Calculated properties

compound  symmetry  system  theory  remark  result
NiPd₃S₄  P4₂/m  600 K  DFT-r2SCAN  -  intragrain lattice thermal conductivity along a for a grain size of 100 nm 6.1 W/(m·K); κL ∥ b (within one 100 nm grain) 6.1 W/(m·K); phonon thermal conductivity in the c direction inside one 100 nm grain 4.5 W/(m·K)
MnSbSe₂Br  Pnma  300 K  r2SCAN+rVV10  -  phonon thermal conductivity along the a axis 0.89 W/(m·K); lattice thermal conductivity κl in the b direction 1.6 W/(m·K); c-axis lattice thermal conductivity 0.76 W/(m·K)
Cu₂HfTe₃  C2/m  300 K  DFT-r2SCAN  -  lattice thermal conductivity 2.4 W/(m·K); isotopically pure κph 2.4 W/(m·K); lattice thermal conductivity at a grain size of 100 nm 1.5 W/(m·K); phonon thermal diffusivity 1.5 mm²/s; CV per unit volume 1.60 MJ/(m³ K); anharmonic phonon linewidth as a percentage of phonon frequency (weighted by heat capacity) 2.3
chromium(III) tetraphosphate  P2₁/c  600 K  r2SCAN+U  -  wavenumber below which vibrational modes carry 50% of the heat current 64 cm-1; wavenumber below which vibrational modes carry 90% of the heat current 309 cm-1
Li2AgSb  F-43m  -  DFT-r2SCAN  -  strongest infrared line wavenumber 193 cm-1; intensity of the strongest IR band 1413 km/mol; total integrated IR intensity 1631 km/mol; wavenumber of the highest-lying longitudinal polar phonon 305 cm-1
Mo₃Se₂S₄  P-6m2  -  r2SCAN and r2SCAN+rVV10  signs depend on the cell's orientation  electro-optical coefficient r22 -0.16 pm/V
YCoC₂  Amm2  -  DFT-r2SCAN  -  phonon energy at which the cumulative resistivity at 77 K reaches 50% of its total 21 meV
SrAl₂Se₄  Cccm  hole carriers  HSE06 + spin-orbit coupling  -  Seebeck coefficient S at T = 900 K and doping concentration 1e+18 cm⁻³ 734 μV/K; Seebeck coefficient S at T = 900 K and doping concentration 1e+19 cm⁻³ 535 μV/K; Seebeck coefficient S at T = 900 K and doping concentration 1e+20 cm⁻³ 338 μV/K; Seebeck coefficient S at T = 900 K and doping concentration 1e+21 cm⁻³ 146 μV/K
CrSiSe₃  R-3  -  r2SCAN+rVV10  -  mean on-site force constant Φii of Cr 152 N/m; mean on-site force constant Φii of Si 272 N/m; mean on-site force constant Φii of Se 140 N/m
Ba3MgSi2O8  P-3  holes  HSE06 + spin-orbit coupling  -  Seebeck coefficient S at T = 600 K and doping concentration 1e+18 cm⁻³ 791 μV/K; Seebeck coefficient S at T = 600 K and doping concentration 1e+19 cm⁻³ 593 μV/K; Seebeck coefficient S at T = 600 K and doping concentration 1e+20 cm⁻³ 395 μV/K; Seebeck coefficient S at T = 600 K and doping concentration 1e+21 cm⁻³ 201 μV/K
Na5Eu4Si4O16F  I-4  -  DFT-r2SCAN  -  mean on-site force constant Φii of Na 36 N/m; mean on-site force constant Φii of Eu 229 N/m; mean on-site force constant Φii of Si 732 N/m; mean on-site force constant Φii of O 261 N/m; mean on-site force constant Φii of F 75 N/m
MnFeGaO₄  Imma  600 K  r2SCAN+U  -  median mean free path (MFP) of heat-conducting phonons 52 nm; median speed of heat-carrying phonons 3.7 km s⁻¹; median relaxation time of heat-carrying phonons 12 ps
MoTe₄Br  P-1  free carriers (electrons)  r2SCAN + spin-orbit coupling  The undoped crystal's own electrons and holes change the coefficient by 10 μV/K or more up to 10¹⁸ per cm³ at 900 K, and the second set's often at heavier doping and lower temperature too. Those values hang on the gap, and on giving electrons and holes the same relaxation time. r2SCAN usually makes a gap too narrow. HSE06 gives these bands a gap of 1.29 eV  Seebeck coefficient S at T = 300 K and doping concentration 1e+18 cm⁻³ -523 μV/K; Seebeck coefficient S at T = 300 K and doping concentration 1e+19 cm⁻³ -330 μV/K; Seebeck coefficient S at T = 300 K and doping concentration 1e+20 cm⁻³ -163 μV/K; Seebeck coefficient S at T = 300 K and doping concentration 1e+21 cm⁻³ -47 μV/K
LiSrAs  Pnma  600 K  DFT-r2SCAN  -  size of cubic forces relative to harmonic forces in per cent for classical thermal motion 24; percent 4-phonon contribution to τ⁻¹ of heat-carrying phonons 20; off-diagonal contribution to lattice thermal conductivity in percent 15
SrMo₂O₄(AsO₄)₂  P2₁/c  -  DFT-r2SCAN  without LO-TO splitting  ω_max(Γ) 1000 cm-1
Sr₄ZrN₄  P-1  300 K  DFT-r2SCAN  -  wavenumber below which vibrational modes carry 50% of the heat current 43 cm-1; wavenumber below which vibrational modes carry 90% of the heat current 146 cm-1